Formula  Space group  System  Theory  Remark  Result  measured
orthorhombic WSnO4  -  [001], [100] shear strain component = +1.5%  AK13  -  theoretical smallest direct gap 1.813 eV  unstrained WSnO4 (β, P213): optical gap 2.91 eV (powder, microcubes)
Sr2CaGa2P4  P1  +1% uniaxial strain along [100]  DFT-HSE06  -  theoretical smallest direct gap 1.909 eV  -
Ni9AlSn2  I4/mmm  I4/mmm order with 56% unlike pairs  GAM  -  net magnetic moment 0.06 μB/atom  -
trigonal Na2AgCoCl6  P-3m1  -  PET-OMat-S (machine-learned potential)  without LO-TO splitting  highest zone-center phonon frequency 336 cm-1  -
orthorhombic TaZr3Co4  Pmmm  -  MACE-MPA-0 (machine-learned potential)  -  lowest optical phonon at the zone centre (negative if imaginary) -52.37 cm⁻¹  -
monoclinic C7H7NO2S4  P21/c  at 2 gigapascals  MGGAC  doubtful  hole mass (harmonic mean over directions) 4.535 m_e  -
rhombohedral Sc4AgCu2Zn  R-3m  -  DFT-PBEsol  -  formation energy -0.29 eV/atom  -
tetragonal Tl2SbBi  P-4m2  -  PET-OMAD-S (machine-learned potential)  -  elastic constant C44 16.44 GPa; Poisson's ratio (Hill average) 0.340; longitudinal speed of sound in a polycrystal 2.480 km/s; transverse speed of sound in a polycrystal 1.220 km/s; elastic Debye temperature 121.1 K  -